First-principles data

| Crystal | Case | Method | Remark | Result |
|---|---|---|---|---|
| a free-standing (001) film of 6 cation layers cut from polar orthorhombic (Pca21) ZrO2 | polar axis c, at +1.5% biaxial strain, bare, faces named by its polarization as cut | r2SCAN+rVV10 | not checked against measurements; the film left that phase as it relaxed, and what it became depends on the search | ⟨d_bond⟩ in cation layer 1 from the P+ face 2.085 Å; ⟨d_bond⟩ in cation layer 2 from the P+ face 2.134 Å; ⟨d_bond⟩ in cation layer 3 from the P+ face 2.138 Å; ⟨d_bond⟩ in cation layer 4 from the P+ face 2.138 Å; ⟨d_bond⟩ in cation layer 5 from the P+ face 2.134 Å; ⟨d_bond⟩ in cation layer 6 from the P+ face 2.085 Å |
| substrate-free Hf0.5Zr0.5O2 film 16 cation layers thick, cut parallel to the (011) plane of the monoclinic P21/c crystal | layered order with Hf and Zr each on every other plane, no surface passivation | r2SCAN+rVV10 | not checked against measurements | ⟨d_bond⟩ in cation layer 1 from the higher-E_vac face 2.070 Å; ⟨d_bond⟩ in cation layer 2 from the higher-E_vac face 2.126 Å; ⟨d_bond⟩ in cation layer 3 from the higher-E_vac face 2.132 Å; ⟨d_bond⟩ in cation layer 4 from the higher-E_vac face 2.136 Å; ⟨d_bond⟩ in cation layer 5 from the higher-E_vac face 2.134 Å; ⟨d_bond⟩ in cation layer 6 from the higher-E_vac face 2.134 Å |
| a free-standing (111) film of 5 cation layers cut from monoclinic (P21/c) HfO2 | with 1 HCl taken up on each face per 49 Å² cell | r2SCAN+rVV10 | not checked against measurements | average bond length in cation layer 1 from the surface (averaged over both surfaces) 2.130 Å; average bond length in cation layer 2 from the surface (averaged over both surfaces) 2.120 Å; average bond length in cation layer 3 from the surface (averaged over both surfaces) 2.123 Å |